Crystal	Case	Method	Remark	Quadrupole coupling C_Q of ²H [MHz]	Field-gradient asymmetry η
amorphous In-Ga-Zn oxide (In:Ga:Zn = 10:1:1)	H atom (neighbours In at 1.87 Å (which has 4 O), In at 2.00 Å (4 O); nearest O at 2.88 and 2.88 Å) at an O vacancy holding one H (charge +1; as H on metal; the missing O was bonded to 3 In and 1 Zn; nearest metals In at 2.2 Å, In at 2.3 Å, Zn at 2.7 Å, In at 2.7 Å and Zn at 3.6 Å)	LAK on r²SCAN geometries	such values missed their lab check, which had only other elements; a learned potential made the glass	0.060	0.16
amorphous Ga-Zn oxide (Ga:Zn = 1:5)	H atom (neighbours Zn at 1.73 Å (which has 3 O), Zn at 1.74 Å (3 O); nearest O at 2.90 and 2.95 Å) at an O vacancy holding two H (charge +2; as one H on metal and a hydroxyl; the missing O was bonded to 4 Zn; nearest metals Zn at 1.9 Å, Zn at 2.0 Å, Zn at 2.4 Å, Zn at 2.7 Å and Zn at 3.5 Å)	LAK on r²SCAN geometries	such values missed their lab check, which had only other elements; a learned potential made the glass	0.040	0.77
amorphous gallium zinc oxide with an atomic Ga:Zn ratio of 5:1	H atom (neighbours Ga at 1.55 Å (which has 3 O), Zn at 2.23 Å (4 O); nearest O at 2.51 and 2.66 Å) at interstitial H (charge -1; as H on metal; nearest metals Ga at 1.6 Å, Zn at 2.2 Å, Zn at 2.8 Å, Ga at 2.9 Å and Ga at 3.0 Å)	HSE06 on r²SCAN geometries	such values missed their lab check, which had only other elements; a learned potential made the glass; usually not the lowest form at this charge	0.082	0.03
amorphous gallium zinc oxide with an atomic Ga:Zn ratio of 1:1	H atom (neighbours Zn at 1.62 Å (which has 3 O), Zn at 1.73 Å (4 O); nearest O at 2.57 and 2.67 Å) at an O vacancy with one H 2.2 Å away (charge -1; as H on metal; the missing O was bonded to 2 Ga and 2 Zn; the metals nearest to the vacant site are Ga at 1.4 Å, Ga at 1.6 Å, Zn at 2.1 Å, Zn at 2.6 Å and Zn at 2.7 Å)	HSE06 on r²SCAN geometries	such values missed their lab check, which had only other elements; a learned potential made the glass; metals trap two of the electrons	0.088	0.09